According to r2SCAN meta-GGA, GeO (P2₁2₁2₁, no. 19) has a mean phonon frequency (Ge) of 183 cm-1 and a mean phonon frequency (O) of 396 cm-1. According to GGA-PBEsol, Mn₅Ge₃ (P6₃/mcm, no. 193) has a plasma energy (carriers by spin, majority) of 1.9 eV, a states at Fermi level (carriers by spin, majority) of 0.26 per eV per atom, an electron phonon coupling lambda (carriers by spin, majority) of 0.40, a transport electron phonon coupling (carriers by spin, majority) of 0.40, a plasma energy (carriers by spin, minority) of 1.4 eV and a states at Fermi level (carriers by spin, minority) of 0.52 per eV per atom.